Simulation summary

formula & system & method & remark & quadrupole coupling C_Q of ¹⁷O [MHz] \\
\hline
amorphous InGaZnO_x (In/Ga/Zn molar ratio 4/2/3) & O atom (bonded to 2 Ga and 2 Zn; 2.71 Å from the defect) at an O vacancy holding one H (charge -1; as H on metal; the missing O was bonded to 2 In and 2 Zn; nearest metals In at 2.1 Å, Zn at 2.2 Å, Zn at 2.3 Å, In at 2.4 Å and In at 2.8 Å) & HSE06 on r2SCAN geometries & such values missed their lab check; a learned potential made the glass; it may ionize in a larger cell; metals trap two of the electrons, and in HSE06 such forms are almost never as stable as charge +1 & -3.24 \\